{"compound": "ordered Mg0.5Hg0.5Te0.5Se0.5", "space_group": "R3m", "method": "r2SCAN's bands fitted to HSE06's (with spin-orbit coupling)", "energy gap E_g of the band structure used, at the HSE06+SOC level [eV]": 0.75}